{"compound": "Sr2MgIn2", "space_group": "P4/mbm", "system": "(100) surface, 15.8 Å film", "method": "PBEsol", "surface energy per unit area [J/m2]": 0.7}
{"compound": "AlInPSb(11-20) surface", "space_group": "P3m1, #156", "system": "10.6 Å thick film", "method": "r²SCAN+D3(BJ)+SOC", "remark": "doubtful: it includes the strain energy of another functional's geometry", "surface energy per unit area [J/m2]": 0.5}